tetragonal SiS2 in I-42d, (110) surface; r2SCAN meta-GGA; ionization potential: 7.03 eV
Cu2MgSiSe3S in Cm, monoclinic, substitutional As on the Se site; the study of a defect in HSE06 (with r²SCAN's lattice and size correction); EA − E_VBM of the defect (HSE06): 0.90 eV; distance of the deepest charge transition level from the closer band edge, calculated with HSE06: 0.90 eV
La15Ni20BeP20O10 in I4/m, tetragonal, no spin; r2SCAN meta-GGA; formation energy from the elements: -1.66 eV per atom
CeCoGe in P4/nmm, tetragonal; r2SCAN meta-GGA; bulk modulus B: 70 GPa
BiCdS2Cl in Pnma, orthorhombic; HSE06 hybrid DFT; theoretical minimum direct energy gap: 2.82 eV
NaLaOsH6 in F-43m, cubic; r²SCANh; atomic volume: 10.9 Å³ per atom
Cu7GaAl4 in P-1; r2SCAN meta-GGA; shear modulus: 69 GPa; tensile modulus: 178 GPa
HfSnO4 in P2/c, monoclinic, carriers: electrons; HSE06 hybrid DFT; minimum vertical separation between the two lowest conduction bands near the CBM (HSE06, up to 5 eV): 1.23 eV
Sr4PdCu3 in Pmm2, orthorhombic, (0 0 1) facet; r2SCAN meta-GGA; specific surface energy: 0.36 J/m2
La2Ga4O9 in Pbam, orthorhombic; r²SCAN+rVV10; net magnetization: 0.00 μ_B/atom
YGa7N8 in Cm, monoclinic; r2SCAN meta-GGA; theoretical electronic band gap: 2.09 eV
NaCu4S4 in P-3m1; r2SCAN meta-GGA; density ρ: 4.46 g/cm3; formation energy with respect to competing phases: 8 meV/atom; cohesive energy of the solid: 3.64 eV per atom; N(EF): 0.24 per eV per atom
Na2CuP in Cmcm, (100) surface; r²SCAN+rVV10; specific surface energy: 0.54 J/m2
AgCd15Be8O24 in P1, triclinic, (-1 1 1) facet; r2SCAN meta-GGA; specific surface energy: 0.95 J/m2
Sc6S5 in C2/m, (131) surface; r2SCAN meta-GGA; specific surface energy: 0.70 J/m2
Ca2Au15Sn2 in R-3m, rhombohedral; r2SCAN meta-GGA; net magnetization: 0.00 μ_B/atom